We ran HSE06@PBE on Se on the I site in Cs2FI in P4/mbm (site fraction 1/8) and found that its computed max. energy gap near E_F is 2.188 eV, its computed energy gap between occupied and unoccupied states is 1.723 eV, its net spin magnetic moment per cell is 1 μB and its maximum spin magnetic moment on a single atom is 0.330 μB.
We ran PW91 on YScPt2Bi2 in P-4m2 and found that its frequency of the highest optical mode at Γ in the computed cell is 204.2 cm^-1 and its ΔE_mix vs. F-43m YPtBi and F-43m ScPtBi is 8.691 meV/atom.